orthorhombic HgS3Zn2 (Cmc21, #36) by r2SCAN -> formation energy from the elements -0.7 eV/atom
σ-Ni2O7P2 by r2SCAN+rVV10 (remark: not the ground state) -> maximum local spin moment 1.728 Bohr magnetons
hexagonal Ge2Ru3Sc3Si (P-62m, #189), (10-10) slab, 12.0 Å thick film by SevenNet-0 (machine-learned potential) -> surface energy σ 1.6 J/m^2
Ca2YAu2AgIn3 (Amm2), (010) surface, 13.5 Å film by PBEsol -> E_vac − E_F 3.2 eV
orthorhombic AlCo3Ti2 (Cmmm, #65), Mo dopant on a Ti site, 1 of 8 replaced by PBEsol -> substitution energy 1.6 eV
CaIrIn2 (Cmcm), (001) surface, 8.0 Å film by HSE06 -> density of electronic states g(E) within roughly 0.2 eV on either side of the Fermi level 0.393 states/eV per atom
V3Au2 (I4/mmm), (110) surface, 4.3 Å film by HISS -> computed E_g 0.0 eV
orthorhombic Mg5N4Zn (Pmmn, #59), C dopant on a N site (6-fold site), 1 of 16 replaced by DD-r2SCANH -> computed max. energy gap near E_F 2.176 eV, computed ε(lowest unoccupied) − ε(highest occupied) 2.176 eV, net spin magnetic moment per cell 1 Bohr magnetons, maximum local spin moment 0.341 Bohr magnetons